With DFT-r2SCAN, we obtain for a Zn atom (bonded to 4 O and 1 H; to 4 O without the defect; 1.70 Å from the defect) at interstitial H (charge -1; as H on metal; nearest metals Zn at 1.6 Å, Zn at 1.7 Å, Zn at 2.9 Å, Ga at 3.0 Å and Zn at 3.2 Å) in amorphous Ga-Zn oxide (Ga:Zn = 1:2) (remark: not checked against measurements; a learned potential made the glass; usually not the lowest form at this charge; without the cell's charged background, about 0.2 eV higher per unit of positive charge; with the core hole its sign may differ) an initial-state chemical shift of the Zn 1s binding energy from its mean in the defect-free film of 0.33 eV and an initial-state Zn 1s core-level binding energy shift relative to the same atom in the defect-free structure of 0.12 eV.